First-principles data

Crystal & Symmetry & Method & Volume [Å3/atom] \\
\hline
Y2Co2Al & Cmmm & r2SCAN & 19.9 \\
CsK$_3$Cd$_2$Sn$_2$ & Pm & r2SCAN & 40.3 \\
Ca$_2$CuAu$_3$Ge$_4$ & P-4m2 & r2SCAN & 19.8 \\
K$_2$NdAcO$_4$ & P2/m & r2SCAN & 18.9 \\
Hf4ZnGaN2 & P-6m2 & r2SCAN & 15.4 \\
La$_6$BiO$_{12}$ & R-3 & r2SCAN & 16.6 \\
In2VCl2F2 & C2/m & r²SCAN+U+rVV10 & 21.2 \\
Zr2FeIr & P4/mmm & r2SCAN & 17.2 \\